rVV10 predicts that AlB3P4 (C2/m, monoclinic) has a mean atomic volume of 16.9 Å³/atom.
PBE predicts that Ag3Zn (C2/m, monoclinic) has a D(E) averaged from about 0.2 eV below to about 0.2 eV above EF of 0.244 states/eV per atom and an avg. Fermi velocity vF of 12.02 10⁵ m/s.
PBEsol predicts that the (11-20) surface of TiMoC2 (R-3m) (4.5 Å film) has an electron work function of 4.23 eV.
PBEsol predicts that SnGe3S5Se3 (Cm, monoclinic) has a Sn–neighbour distance averaged over the 6 closest atoms of 2.583 Å and a Ge–neighbour distance averaged over the 6 closest atoms of 2.483 Å.
PBE predicts that a (110)-oriented surface of sinoite (Si2N2O) (film thickness 14.2 Å) has an IP of 6.69 eV.
PET-OMat-S (machine-learned potential) gives a (100)-oriented surface of YAl4N5 (C2/m, monoclinic) (film thickness 4.3 Å) an E_surf of 2.85 J/m^2.
PBE predicts that P_O in Li2NbBiO6 (R-3, rhombohedral) (x_P = 16.7%) has a mean dopant-site bond length (CN = 3) of 2.412 Å and a relative change in volume per atom of 36.10 %.
HSE06 predicts that anatase TiO2 (I41/amd) has a calculated band gap of 3.51 eV. As measured, it has a band gap of 3.2 eV (anatase).
PBEsol gives Si3Ge2Sn (P3m1) (remark: doubtful) a polycrystalline shear modulus in the Voigt-Reuss-Hill approximation of 44.08 GPa, a polycrystalline Young's modulus (Hill) of 109.8 GPa, an elastic modulus C11 of 132.8 GPa, an elastic modulus C12 of 46.48 GPa, an elastic modulus C13 of 33.51 GPa and an elastic modulus C33 of 154.4 GPa.
PBE+D3(BJ) predicts that a two-dimensional structure of 3R-MoSe2 (R3m, rhombohedral) (layer count 3) has a CBM effective mass of 0.66 m_e.
PBE gives a (001)-oriented surface of rock-salt MgS (film thickness 15.5 Å) an E_vac − E_CBM of 2.64 eV.
r2SCAN gives In_Sn (site 2 of 2) in Sn2Si3Ge5 (Cm, monoclinic) (substituted fraction x = 1/6) a D(E) averaged from about 0.4 eV below to about 0.4 eV above EF of 0.091 states/eV per atom.